Computed values

Calculations on an O atom (neighbours In at 2.14 Å (which has 4 O), In at 2.21 Å (6 O), In at 2.27 Å (5 O), In at 2.27 Å (6 O); 2.16 Å from the defect) at an O vacancy (charge +2; the missing O was bonded to 3 In and 1 Ga; nearest metals In at 2.1 Å, In at 2.2 Å, In at 2.6 Å, Ga at 2.6 Å and In at 3.6 Å) in amorphous In-Ga oxide (In:Ga = 3:1) with LAK ΔSCF on r²SCAN geometries (remark: not checked against measurements; a learned potential made the glass; without the cell's charged background, about 0.2 eV higher per unit of positive charge) yield an O 1s binding energy relative to the average for oxygen in the defect-free film of 0.60 eV.
Calculations on the reaction Cd* + 2 F* + SiH4(g) → Cd vacancy + CdHF(g) + SiH3F(g) at a top Cd atom (originally bonded to 7 F) on CdF2(111) (1.50 nm² cell) with r²SCAN+rVV10 (remark: this method missed its lab check on which materials etch) yield an overall reaction energy, normalised to the number of atoms removed of 3.59 eV.
With r²SCAN+rVV10, we obtain for the reaction La-O + H2 → La-H + H-O of one molecule with one La-O bond in LaAlO3 (amorphous) (at one 2.5 Å bond picked as typical, with the attacked La bonded to 8 O, and the leaving O to 1 Al and 3 La at angles of 92°, 98° and 104° to the bond) (remark: barely checked against measurements; a learned potential made the glass; other bonds change too; probably about 0.2 eV too low, to judge by coupled cluster on molecules; the search is unsure in glasses with a metal; includes the molecule's move from another atom, where it may react more easily; leaves out any barrier to the bond's final parting) an E_act with respect to the molecule's most favorable state next to the bond of 0.79 eV.
Calculations on an O atom (bonded to 4 Zn at 1.88 to 2.01 Å) in In-Ga-Zn oxide (amorphous, 5:1:6 metal atomic ratio) (defect-free, quenched sample 6) with r²SCAN with semicore states (remark: such values missed their lab check; a learned potential made the glass) yield a ¹⁷O quadrupolar coupling constant C_Q of 2.57 MHz.
Calculations on a Ga atom (with a share of the trapped electrons; neighbours O at 1.85, 1.85 and 2.03 Å; nearest metal Ga at 2.49 Å; 1.55 Å from the defect) at an O vacancy holding one H (charge -1; as H on metal; the missing O was bonded to 2 Ga and 1 Zn; nearest metals Ga at 1.5 Å, Ga at 1.5 Å, Zn at 2.0 Å, Zn at 3.8 Å and In at 3.8 Å) in a-InGaZnO4 with LAK ΔSCF on r²SCAN geometries (remark: not checked against measurements; a learned potential made the glass; metals trap two of the electrons, and in HSE06 such forms are almost never as stable as charge +1; without the cell's charged background, about 0.2 eV higher per unit of positive charge) yield a Ga 2p binding energy relative to the average for gallium in the defect-free film of -0.56 eV.
Calculations on the reaction W((CH3)3CN)2(N(CH3)2)2(g) + 3 SiH2I2(g) → WSi2(s) + 2 CH3C(CH2)CH3(g) + 2 CH3NCH2(g) + SiI2(g) + 2 NH3(g) + 4 HI(g) with optB88-vdW//rev-vdW-DF2 (remark: this method missed its lab check, putting depositions too far uphill) yield a reaction energy without zero-point or thermal corrections of 5.99 eV, a Gibbs free energy change at 200 °C for gaseous reactants and products each at 1 bar of 0.75 eV, a Gibbs free energy change at 300 °C for gaseous reactants and products each at 1 bar of -0.26 eV and a Gibbs free energy change at 400 °C for gaseous reactants and products each at 1 bar of -1.27 eV.
Calculations on the loss of one Cl atom from adsorbed MoCl4 to the Mo(110) surface, leaving MoCl3* and Cl*, at a C2H5 precoverage of 3.6 per nm² (1.12 nm² cell) with rev-vdW-DF2 (remark: this method missed its lab check on clean surfaces' barriers; it may split as it lands; further bonds break past the saddle) yield an activation barrier relative to the adsorbed reactant of 0.21 eV.
With rev-vdW-DF2, we obtain for a CoCl adsorbate on Si-terminated CoSi2(111) bearing 5.4 Co atoms nm⁻² (1.12 nm² cell) a Bader charge on the adsorbate (net) of -0.23 e, a ΔWF on adsorption of 0.26 eV and an ω_max of the adsorbate (harmonic) of 329 cm^-1.
With HISS, we obtain for Au on Si's site next to B on Si's site in diamond cubic Si (Fd-3m) (net spin 1 μB at charge +1 and 2 μB at charge 0) (remark: the spin is unsure; such values missed their lab check) an emission FWHM at 0 K for electron capture in charge state +1 of 0.11 eV and a spectral width of the emission at T = 0 K (h⁺ capture, initial q = 0) of 0.11 eV.
Calculations on Mg on Hf's site next to S on O's site in monoclinic HfO2 (P21/c) (charge +1, spin 1/2, on the O site with 3 Hf at a mean 2.08 Å, about C1 symmetry, nucleus: Mg with 6 O at 2.00 to 2.47 Å and 1 S at 2.43 Å, part of the defect, 2.43 Å from the atom with the most spin) with HSE (remark: this charge is never the stable one; the sign means little, as η is near 1) yield an e²qQ/h for ²⁵Mg of -7.91 MHz and an electric field gradient asymmetry parameter of 0.90.
Calculations on the C-N pair (both atoms off-center substitutionals on Ni sites) in Ni1 Si1 (Pnma, orthorhombic) (MnP type structure, 96-site supercell) with r²SCAN (remark: not checked against measurements; may include binding to the vacancies beside the guests; the two sharing one site, which wasn't tried, may be lower; the interaction reaches far, so further shells and periodic images may matter) yield an Eb of the most stable configuration found (Eb > 0 for attraction) of 1.277 eV.
With PBEsol on HSE06 geometries, we obtain for a B_{Si}-S_{O} pair in alpha-quartz SiO2 (charge 0, spin 1/2, about C1 symmetry, nucleus: B with 3 O at 1.37 Å, part of the defect, 2.52 Å from the atom with the most spin) a ¹¹B Fermi contact term A_iso of -1.17 MHz, an A_dip(¹¹B) (A∥ = A_iso + 2A_dip) of 0.71 MHz, a CQ(¹¹B) of 2.93 MHz and a net spin within the atom's Voronoi cell of -0.003 electrons.
With r²SCAN+rVV10, we obtain for the etch step F2(g) → F (on 1 Ge) + F (on 1 O) (F2 breaking its F-F bond) on bare rutile GeO2(110) (1.07 nm² cell) (remark: not checked against measurements; sensitive to the slab's thickness) a ΔE_ads prior to reaction (< 0 when bound) of -0.30 eV and a product energy minus the sum of the isolated reactant energies of -2.56 eV.
With r²SCAN, we obtain for an O atom (bonded to 1 In and 3 Ga; 2.31 Å from the defect) at an O vacancy (charge +2; the missing O was bonded to 1 In and 2 Ga; nearest metals Ga at 2.1 Å, Ga at 2.3 Å, In at 2.4 Å, Ga at 3.1 Å and Ga at 3.2 Å) in In-Ga-O in the amorphous phase (In:Ga at. ratio 1:5) (remark: such values missed their lab check; a learned potential made the glass; includes a lasting rearrangement of the glass) a ¹⁷O quadrupolar coupling constant C_Q of 4.49 MHz and a quadrupolar asymmetry parameter ηQ of 0.61.
With r²SCAN on r²SCAN+rVV10 geometries, we obtain for a free-standing (111) film of 6 cation layers cut from polar orthorhombic (Pca21) ZrO2 (polar axis c, 1×2 cell, with 2 × (OH⁻ added on the positive face and H⁺ added on the negative face), doped with 2 Y for Zr and 1 O vacancy per 92 Å² cell, dopants in the outermost cation layer at the polarization's negative face) (remark: not checked against measurements; includes a lasting rearrangement of the host; sensitive to the arrangement of H) a change in the vacuum level difference across the slab relative to the undoped slab (positively polarised face minus negatively polarised face) of 0.41 eV.
With HSE, we obtain for As on B's site next to As on B's site in cubic BAs (F-43m) (in its lowest form at each charge) (remark: the spin is unsure; the pair may not be bound; not checked against measurements) a lowest of the three principal elastic dipole components, charge +2, Fermi level pinned to the VBM (positive = lattice dilation) of 27.6 eV, an intermediate principal value of the elastic dipole tensor (positive = expansive) for charge state +2, Fermi level at the VBM of 30.3 eV and a highest principal component of the elastic dipole tensor, P_max (charge state +2, Fermi level at the valence band maximum, positive for expansion of the host) of 37.0 eV.